Ni3Sn-type Mg0.75Cd0.25 | RPBE | cell volume per atom 22.5 Å³ per atom
Sr3Zn4Sb4 (space group C2/m), neutral Sb on the Zn site, pure-element reservoirs, 33-atom supercell | PBE (remark: doubtful: it includes the strain energy of another functional's geometry) | E_form 0.55 eV
IrPtCoAl3 (110) (space group P4mm), film thickness 4.1 Å | PBEsol | DOS within ~0.2 eV of E_F 1.050 states/eV per atom
rocksalt TaC (001), film thickness 9.0 Å | PBE | surface energy per unit area 1.57 J m-2; vs observed: TaC (phase not stated): mean surface energy 1.29 J/m² (1373 K)